| Formula | Space group | System | Method | Remark | Surface energy [J/m²] | expt. |
|---|---|---|---|---|---|---|
| SrCa2Al(1 1 0) slab | #123 | 5.3-Å-thick slab | HSE | doubtful: it includes the strain energy of another functional's geometry | 0.47 | - |
| HgZn4SeTe4(0 1 0) slab | #8 | 8.6-Å-thick slab | r2SCAN+rVV10 | - | 0.38 | - |
| Ti3TaCoAl5(1 1 0) slab | #99 | 7.9-Å-thick slab | PET-OMat-S (machine-learned potential) | - | 1.71 | - |
| Ba2Bi2O2Te3 | C2/m | (010) surface, 6.5 Å film | GGA-PBEsol | - | 0.65 | - |
| VTlF2(11-20) slab | #166 | 4.9-Å-thick slab | GGA-PBEsol | - | 0.69 | - |
| Fe2P2O7(0 1 0) slab | #14 | 9.8-Å-thick slab | r²SCAN | - | 0.64 | - |
| Fe7Ir | I4/mmm | (100) surface, 4.0 Å film | HSE | doubtful: it includes the strain energy of another functional's geometry | 2.27 | - |
| PdPtAs4(0 0 1) slab | #14 | 9.0-Å-thick slab | GGA-PBEsol | - | 1.11 | - |
| Pd5Au2Te(1 0 0) slab | #139 | 4.1-Å-thick slab | PET-OMAD-S (machine-learned potential) | - | 1.32 | - |
| HgSn3SbAs | P21/m | (100) surface, 8.7 Å film | r2SCAN+SOC | doubtful: it includes the strain energy of another functional's geometry | 0.27 | - |
| Bi2AsS2(0 1 0) slab | #12 | 6.1-Å-thick slab | LDA | doubtful: it includes the strain energy of another functional's geometry | 0.77 | - |
| Zr2N2S | P-3m1 | (11-20) surface, 5.4 Å film | r²SCAN | - | 1.77 | - |
| KCuTe(11-20) slab | #187 | 15.4-Å-thick slab | GGA-PBEsol | - | 0.40 | - |
| Ta11Nb(0 1 0) slab | #65 | 20.9-Å-thick slab | HSE | doubtful: it includes the strain energy of another functional's geometry | 2.62 | - |
| SrMgZn(1 0 1) slab | #129 | 7.9-Å-thick slab | N12 | doubtful: it includes the strain energy of another functional's geometry | 0.75 | - |
| YSc2Ni3(1 1 0) slab | #123 | 4.5-Å-thick slab | HSE | doubtful: it includes the strain energy of another functional's geometry | 1.13 | - |
| Al2O3(0 0 1) slab | #14 | 5.0-Å-thick slab | r²SCAN | - | 1.01 | Al2O3 (phase not stated): mean surface energy = 0.905 J/m² (face) |
| RhPt2Zn | I4/mmm | (100) surface, 5.8 Å film | GGA-PBEsol | - | 2.11 | - |
| ZrTi2GeO8(0 1 0) slab | #35 | 9.9-Å-thick slab | HISS | doubtful: it includes the strain energy of another functional's geometry | 1.08 | - |
| HfNi2Cu(1 0 0) slab | #139 | 7.5-Å-thick slab | PET-OMat-S (machine-learned potential) | - | 2.02 | - |
| CaAg4P2(0 0 1) slab | #136 | 6.1-Å-thick slab | HSE | doubtful: it includes the strain energy of another functional's geometry | 0.78 | - |
| TiSi | Cmcm | (010) surface, 14.0 Å film | LDA | doubtful: it includes the strain energy of another functional's geometry | 2.20 | - |
| InAl3As2Sb2(11-20) slab | #156 | 10.6-Å-thick slab | HSE03 | doubtful: it includes the strain energy of another functional's geometry | 0.41 | - |
| Na4AgI5(11-20) slab | #166 | 4.5-Å-thick slab | r2SCAN-L | doubtful: it includes the strain energy of another functional's geometry | 0.18 | - |
| Mg8Bi | I4/mmm | (110) surface, 13.7 Å film | r²SCAN | - | 0.79 | - |
| La3Pt2CuIn3(10-10) slab | #189 | 6.7-Å-thick slab | AM05 | doubtful: it includes the strain energy of another functional's geometry | 1.30 | - |
| Ag2In2Sn | P4/mbm | (101) surface, 7.6 Å film | PET-MAD-S 1.6 (machine-learned potential) | - | 0.55 | - |
| NbAu4(1 1 0) slab | #87 | 13.5-Å-thick slab | r²SCAN | - | 1.14 | - |
| LiBaGaP2(0 0 1) slab | #12 | 8.3-Å-thick slab | PET-OMat-S (machine-learned potential) | - | 0.37 | - |
| RhCu2Al3(11-20) slab | #164 | 6.3-Å-thick slab | PET-OMat-S (machine-learned potential) | - | 1.23 | - |
| SrIn5(11-20) slab | #191 | 10.3-Å-thick slab | HSE | doubtful: it includes the strain energy of another functional's geometry | 0.53 | - |
| Fe3PtPd2(1 1 0) slab | #47 | 6.5-Å-thick slab | EAM (force field) | - | 1.84 | - |